[PBEsol] B1 Ni4 Y1 (space group P6/mmm), +3% uniaxial strain along [11-20]: lattice constant a = 4.923 Å, lattice constant c = 6.817 Å, density = 7.622 g/cm³, mean distance to the nearest neighbour = 2.218 Å, shortest distance from Y to its first shell of neighbours = 2.799 Å, longest distance from Y to its first shell of neighbours = 3.409 Å
[PBEsol] O8 Ti3 V1 (space group Cmmm): largest spin moment on one atom = 0.823 μB
[GW (G0W0@LDA)] wurtzite SiC, -3% uniaxial strain along [1-100], other dimensions held: calculated smallest direct gap = 5.037 eV [measured: unstrained SiC (3C, F-43m): smallest direct gap = 6.0 eV (298 K)]
[GFN1-xTB (tight binding)] Mo1 Se2, 2D sheet, +0.5% biaxial strain in its plane: energy relative to the unstrained cell = 0.485 meV/atom, mean in-plane stress, positive in tension = 0.468 N/m